Simulation summary

Formula & System & Method & Remark & Net Mo growth per cycle (400 °C) [atoms/nm²] \\
\hline
thermal ALD of Mo on Mo(110) from MoH2(EtCp)2, then O2, then NH3 & doses: 10 Pa for 2 s then 100 Pa for 10 s then 100 Pa for 10 s, with 5 s purges & a mean-field microkinetic model on rev-vdW-DF2 (worse than guessing on published processes) & this model missed its lab check; the precursor already loosens a ligand as it lands; the model has no sink for the precursor's carbon, so any that stays limits growth; saturation is unsure, as dense layers rebuild the surface; self-limited growth, with solid MoO2 favoured & 1.4 \\